First-principles data

| Compound | Case | Theory | Remark | Energy to replace one platinum atom with chlorine, referred to gaseous HCl less half a molecule of H2 and to solid platinum [eV] |
|---|---|---|---|---|
| substitutional Cl at the Pt site 4.0 Å below the Si-terminated PtSi(011) surface | b < a < c setting, Cl relaxes off-site | r2SCAN+rVV10 on rescaled rev-vdW-DF2 geometries | the same calculation in rev-vdW-DF2 missed its lab check on pure metals; metastable, as a structure with a displaced host atom lies lower | 4.92 |